Calculated properties

Within PW6B95-D3(BJ)//ωB97X-D3(BJ), gas-phase ligand exchange between Nb(CH3)3Cl2 and AlCl3 to form Nb(CH3)2Cl3 and Al(CH3)Cl2 (remark: not checked against measurements) is found to have an enthalpy change of the reaction at 298 K of -16.0 kJ/mol.
The reaction HfCp(NMe2)3 → C11H22HfN3* + H* (by C-H scission; HfCp(NMe2)3 = (cyclopentadienyl)tris(dimethylamido)hafnium) at a full inhibitor layer of pyridine (bound by pyridine → pyridine*; 2.5 per nm²) on bare Ru(0001) (1.57 nm² cell, gas at 10 Pa) was studied in transition-state theory on rev-vdW-DF2//r²SCAN+rVV10 (remark: not checked against measurements; an unconfirmed saddle; with estimated vibrations), where its Arrhenius activation energy E<sub>a</sub> with the adsorbed state as initial state, T = 250 °C equals 0.85 eV, its base-10 logarithm of the unimolecular rate constant from the adsorbed state in s⁻¹ at 250 °C equals 0.2 and its log10 of the reactive sticking probability at 250 °C equals -12.2.
the first transition state in the aqueous cleavage of the Ge-O bond of Ge(OH)3-OSiH3 (a cluster model of SiGe's oxide) by water (helped by NH3) (3 further explicit waters, etchant at 1 mol/L, associative path; at this point: Ge-O forms and H transfer) was studied in ωB97M-V/SMD//B3LYP-D4, where its Ge-O Wiberg bond order (bond to the leaving group) equals 0.62, its IAO charge on the central Ge atom equals 1.72 e, its net atomic charge of the leaving O from IAO population analysis equals -1.01 e and its Wiberg bond order (WBO) of the forming germanium–oxygen bond equals 0.32.
Within PBEsol, LuAl in Pbcm, orthorhombic (r2SCAN structure, axes c < a < b) is found to have an average Fermi velocity of 2.78 ×10⁵ m/s.